Calculated properties

DFT (r2SCAN) run on α-Al₂O₃, complex of the oxygen self-interstitial and lanthanum on the aluminum site (Oᵢ–La_{Al}), most stable configuration of each charge state (remark: not checked against measurements) finished: V_rel (q = 0) = 27.0 Å^3, slope of the defect formation energy versus biaxial strain in the (001) plane (tensile positive) for charge state 0 = -881 meV/%, strain derivative of the defect formation energy for uniaxial stress along [100] (tensile strain positive), charge state 0, minimum over defect orientations = -360 meV/%, highest slope of formation energy vs. tensile strain among defect orientations, uniaxial stress along [100], charge 0 = -259 meV/%